Calculated properties

r2SCAN+rVV10 run on Bi3O4F2 (space group P4_2/mnm, tetragonal) finished: heat of formation = -1.5 eV/atom